Simulation summary

In6AlAs4Sb3 in Cm, Sn substituting for In (site 3 of 6), 1 in 18; GGA-PBEsol; computed electronic gap between occupied and empty levels 0.000 eV
Sc6AlN7 in No. 148, carbon-for-nitrogen substitution (next to 6 Sc), site fraction 1/14; GGA-PBEsol; computed electronic gap between occupied and empty levels 0.000 eV
ordered WS0.5Se0.5Te in No. 156, neutral missing selenium atom, 24-atom supercell; HSE06; computed electronic gap between occupied and empty levels 0.144 eV
SnSb2Te4 in No. 166, gallium-for-antimony substitution, site fraction 1/8; HSE06; computed electronic gap between occupied and empty levels 0.248 eV
SrCaSn in P31m; AM05; computed electronic gap between occupied and empty levels 0.082 eV
copper(III) fluoride in No. 182, zinc-for-copper substitution, site fraction 1/6; TM (remark: doubtful: the moment doesn't fit the electron count, so bands are partly filled on this k-mesh); computed electronic gap between occupied and empty levels 0.000 eV
Cu2GeSeTe2 in No. 8; r²SCAN; computed electronic gap between occupied and empty levels 0.026 eV
stannite Cu2ZnSiTe4 in I-42m, In substituting for Si, 1 in 4; GGA-PBEsol; computed electronic gap between occupied and empty levels 0.000 eV
fergusonite yttrium niobate, molybdenum-for-yttrium substitution, site fraction 1/4; GW (G0W0 from r2SCAN); computed electronic gap between occupied and empty levels 2.547 eV
ilmenite-type magnesium titanate, arsenic-for-oxygen substitution, site fraction 1/24; LDA; computed electronic gap between occupied and empty levels 0.466 eV
ordered InAs0.75Sb0.25 in No. 115, neutral missing antimony atom, 32-atom supercell; MS-PBEl; computed electronic gap between occupied and empty levels 0.000 eV
HgZn2SeTe2 in No. 6; GGA-PBEsol; computed electronic gap between occupied and empty levels 0.104 eV
IrAlF6 in R-3, Ru substituting for Ir, 1 in 4; HSE06; computed electronic gap between occupied and empty levels 2.835 eV; total spin magnetic moment of the cell 1 Bohr magnetons; highest spin magnetic moment among all atomic sites 0.743 Bohr magnetons
TiSiC2 in No. 115, boron-for-carbon substitution, site fraction 1/16; LDA; computed electronic gap between occupied and empty levels 0.104 eV
AcCd2BiO6 in No. 146; HSE06; computed electronic gap between occupied and empty levels 2.186 eV
Na2SVO4F3 in No. 2, neutral vanadium-on-sulfur antisite, 44-atom supercell; HSE06; computed electronic gap between occupied and empty levels 1.223 eV; total spin magnetic moment of the cell 7 Bohr magnetons; highest spin magnetic moment among all atomic sites 1.628 Bohr magnetons
TlSe-type In0.5Ga0.5Te in No. 140, rhenium-for-gallium substitution, site fraction 1/8; WC; computed electronic gap between occupied and empty levels 0.000 eV
CaAsP2 in No. 2, neutral missing phosphorus atom (3-fold site), 32-atom supercell; LDA; computed electronic gap between occupied and empty levels 0.000 eV
HHgOF in P212121, N substituting for O, 1 in 8; HSE06+D3(BJ); computed electronic gap between occupied and empty levels 1.445 eV; total spin magnetic moment of the cell 1 Bohr magnetons; highest spin magnetic moment among all atomic sites 0.311 Bohr magnetons
Si8C7Ge in No. 216, neutral germanium-on-silicon antisite (3-fold site), 64-atom supercell; HSE06; computed electronic gap between occupied and empty levels 0.133 eV
CoGeTe in Pbca; WC; computed electronic gap between occupied and empty levels 0.056 eV
In4Ga2P3Sb3 in No. 5, neutral missing gallium atom, 24-atom supercell; LDA; computed electronic gap between occupied and empty levels 0.000 eV
ordered In0.125Ga0.75Al0.125Sb in No. 1, neutral indium-on-antimony antisite (site 5 of 8), 32-atom supercell; TASK; computed electronic gap between occupied and empty levels 0.000 eV
AgSn2As3 in Cc; optB88-vdW; computed electronic gap between occupied and empty levels 0.000 eV
Ba2LaNbO6 in No. 12, scandium-for-barium substitution, site fraction 1/6; DSH; computed electronic gap between occupied and empty levels 0.000 eV; total spin magnetic moment of the cell 1 Bohr magnetons; highest spin magnetic moment among all atomic sites 0.247 Bohr magnetons
CZTS in No. 82; rev-vdW-DF2; computed electronic gap between occupied and empty levels 0.170 eV
Mg3VO4 in No. 221, molybdenum-for-vanadium substitution, site fraction 1/4; HSE06; computed electronic gap between occupied and empty levels 0.910 eV; total spin magnetic moment of the cell 1 Bohr magnetons; highest spin magnetic moment among all atomic sites 2.610 Bohr magnetons
AgFeS2 in I-42d, Cu substituting for Ag, 1 in 16; GGA-PBEsol; computed electronic gap between occupied and empty levels 0.000 eV
Si3Ge2Sn in Pm, P substituting for Si (site 5 of 6), 1 in 12; WC; computed electronic gap between occupied and empty levels 0.000 eV
In7P3As4 in No. 146, selenium-for-phosphorus substitution, site fraction 1/6; optPBE-vdW; computed electronic gap between occupied and empty levels 0.000 eV
ordered NbAs0.5P0.5 in No. 5, carbon-for-arsenic substitution (site 1 of 3), dopant: C, 25%; r²SCAN; computed electronic gap between occupied and empty levels 0.000 eV
GaSH in P1, Cd substituting for Ga (site 2 of 2), 1 in 8; SOGGA11-X; computed electronic gap between occupied and empty levels 2.114 eV; total spin magnetic moment of the cell 1 Bohr magnetons; highest spin magnetic moment among all atomic sites 0.176 Bohr magnetons